DFT results

Crystal & Symmetry & System & Method & Remark & Result \\
\hline
Ti2Cr2GaS8 & Imm2 & - & DFT-r2SCAN & - & a 7.024 Å; b-axis length 7.087 Å; c lattice constant 9.859 Å \\
MnFe₆Ge & P6̄m2 & substitutional Al on the Fe site (site 2 of 2), 1 in 18 & DFT-PBEsol & doubtful & electronic density of states near the Fermi level (within about 0.4 eV) 1.038 states/eV per atom; spin polarization ratio near the Fermi energy -11.62 %; net spin magnetic moment per cell 14.38 μB; largest local magnetic moment (spin contribution) 2.357 μB \\
Nb2WMoSi8 & Cmm2 & neutral W-on-Si antisite (next to 1 Mo, 4 Nb and 5 Si), 36-atom cell & DFT-HSE06 & - & electronic density of states near the Fermi level (within about 0.4 eV) 0.225 states/eV per atom \\
Y5Ge3 & P63/mcm & Sn substituting for Ge, 1 in 12 & DFT-PBEsol & - & electronic density of states near the Fermi level (within about 0.4 eV) 0.648 states/eV per atom \\